First-principles data

hybrid DFT (HSE06) run on MgSnO3 in Pnma finished: computed smallest valence-to-conduction band separation at the same k-point = 4.08 eV, crystal density = 5.81 g/cm^3, E_hull (compound itself excluded from the hull) = 82 meV/atom
PBE0, of the electrons alone, at long wavelengths run on Cd2TeO5 in C2/c finished: Δn = 0.033, index of refraction = 1.978
DFT (r2SCAN) run on Ca2Pd2Ga in C2/c finished: E_form = -0.80 eV per atom
DFT (r2SCAN) run on Ti3Nb2B6 in Cmmm finished: spectral bandwidth of optical hyperbolicity = 0.00 eV, CIELAB chroma C*_ab = 1, CIE L* = 75, a* (CIE 1976 L*a*b*) = -1, b* value = 1, lowest principal plasma energy = 3.07 eV
DFT (r2SCAN) run on ZnAlON in P3m1, temperature: 300 finished: LTC in the direction of easiest heat flow at 300 K from the phonon Boltzmann equation at the r2SCAN level = 64.21 W m⁻¹ K⁻¹, mean κ_lat at 300 K with no phonon–isotope scattering (r2SCAN phonon BTE) = 62.99 W m⁻¹ K⁻¹, four-phonon contribution to the total scattering rate of heat-carrying phonons at 300 K (BTE, r2SCAN) = 6.3 %, Λ at κ_cum/κ_L = 0.5 (r2SCAN phonon BTE, 300 K) = 173.9 nm, lattice thermal conductivity κ_a at 300 K from r2SCAN BTE calculations = 64.21 W m⁻¹ K⁻¹, r2SCAN lattice thermal conductivity κ_L in the b direction at 300 K from the phonon Boltzmann equation = 64.21 W m⁻¹ K⁻¹
Boltzmann equation in r²SCAN run on Mg(OH)F in Pnma finished: off-diagonal fraction κ_OD/κ_L at 300 K (BTE, r2SCAN) = 6.43 %, κ_L anisotropy (max/min) at 300 K from the r²SCAN phonon BTE = 2.20, lattice thermal conductivity along the least conductive direction at 300 K (BTE, r2SCAN) = 6.75 W m⁻¹ K⁻¹, mean relative spectral width of the phonon modes at 300 K from Boltzmann transport theory at the r²SCAN level = 5.37 %, direction-averaged lattice contribution to the thermal conductivity at 300 K from Boltzmann transport theory at the r2SCAN level = 10.05 W m⁻¹ K⁻¹
r²SCAN+rVV10 run on MnIrO4 in Cmmm finished: maximum local magnetic moment = 2.68 μ_B, spontaneous magnetization = 0.41 T, modulus of the electron spin polarization P(E_F) = 65 %, magnetic energy difference ΔE = E_other − E_FM (lowest-energy other order) = 10 meV per magnetic atom
DFT (r2SCAN) run on Ag4Hg in I4/m finished: net magnetic moment μ = 0.00 Bohr magnetons per atom
r²SCAN+rVV10 run on SrSn3Te4 in P4/mmm, (111) slab finished: surface energy = 0.35 J/m2
DFT (r2SCAN) run on LiCdBO3 in P-1 finished: net magnetic moment μ = 0.00 Bohr magnetons per atom
hybrid DFT (HSE06) run on Cd2AsI in I-42d finished: computed bandgap energy = 1.52 eV
DFT (r2SCAN) run on Pu2C3-type La2C3 finished: spectral bandwidth of optical hyperbolicity = 0.00 eV, CIELAB chroma C*_ab = 20, CIE L* = 68, a* (CIE 1976 L*a*b*) = -8, b* value = 18.2, lowest principal plasma energy = 1.41 eV